Computed values

Compound & Space group & Theory & Result \\
\hline
Y$_{6}$O & Pnma & r²SCAN & net magnetization 0.00 μ_B/atom \\
CaCoTi(PO$_{4}$)$_{3}$ & R3c & r²SCAN+U & maximum atomic magnetic moment μ$_{max}$ 3.07 μ_B; saturation magnetization 0.00 T; E(lowest non-FM order) − E(FM) -30 meV per magnetic atom \\